| Crystal | Symmetry | Case | Method | Result |
|---|---|---|---|---|
| SrPbHfTiO₆ | Pmmm, orthorhombic | - | PBE | cell volume per atom 13.3 Å3/atom |
| Mn₂IrGe | F4̄3m, cubic | Sb substituting for Ge, x_Sb = 25% | PBEsol | cell parameter a 5.917 Å; mean dopant-site bond length (CN = 8) 2.624 Å; lattice volume change on a per-atom basis 3.253 % |
| dipotassium triselenide | Cmc2₁, orthorhombic | - | PBE | largest normal-mode wavenumber at the simulation cell's Brillouin-zone center 235.2 cm-1 |
| GeAsSe | Pnna, orthorhombic | free-standing 2D crystal, 3-layer slab | PET-OMat-S+D3(BJ) (machine-learned potential) | cleavage energy 0.33 J/m² |